Computed values

Compound & System & Functional & Result \\
\hline
the transition state of the gas-phase protolysis Pt(CH3O)F5 + CH3OH → Pt(CH3O)2F4 + HF & triplet path, step 2 of 2 & ωB97X-D3(BJ) & r(H–F) for the bond made in the reaction 0.97 Å; Mayer bond order of the new H–F bond made by the reaction 0.83 \\
gas-phase TS connecting WOF$_{4}$ + HN(CH$_{3}$)$_{2}$ with WO(N(CH$_{3}$)$_{2}$)F$_{3}$ + HF by protolysis & on the S = 0 spin surface & ωB97X-D3(BJ) & length of the forming H–F bond 0.96 Å; Mayer bond order (MBO) of the H–F bond being formed 0.86 \\
the gas-phase protolysis Mo(NH2)2F4 + NH3 → Mo(NH2)3F3 + HF & - & ωB97X-D3(BJ) & d(H–F) of the new bond in the second product 0.93 Å; BO_Mayer(H–F) of the new bond in product 2 0.97 \\
MoF$_{5}$ + SiH$_{2}$Cl$_{2}$ → Mo(SiHCl$_{2}$)F$_{4}$ + HF silylation transition state in the gas phase & on the doublet surface & ωB97X-D3(BJ) & length of the forming H–F bond 1.21 Å; Mayer bond order (MBO) of the H–F bond being formed 0.37 \\
prereaction complex for gas-phase formation of Al(CH$_{3}$O)$_{3}$ and HF from Al(CH$_{3}$O)$_{2}$F and CH$_{3}$OH by protonolysis & spin multiplicity 1 & ωB97X-D3(BJ) & r(H–F) for the bond made in the reaction 3.28 Å; Mayer bond order of the new H–F bond made by the reaction 0.00 \\
transition state for conversion of ReF₆ and H₂O₂ into Re(OOH)F₅ and HF by homogeneous vapor-phase protonolysis & doublet-state reaction & ωB97X-D3(BJ) & length of the forming H–F bond 1.03 Å; Mayer bond order (MBO) of the H–F bond being formed 0.68 \\
the transition state of the gas-phase protolysis Mo(NH2)F5 + NH3 → Mo(NH2)2F4 + HF & singlet path & ωB97X-D3(BJ) & length of the forming H–F bond 1.00 Å; Mayer bond order (MBO) of the H–F bond being formed 0.75 \\
post-reaction complex of the silylation MoOF$_{4}$ + SiHCl$_{3}$ → MoO(SiCl$_{3}$)F$_{3}$ + HF in the gas phase & spin multiplicity 1 & ωB97X-D3(BJ) & r(H–F) for the bond made in the reaction 0.95 Å; Mayer bond order of the new H–F bond made by the reaction 0.88 \\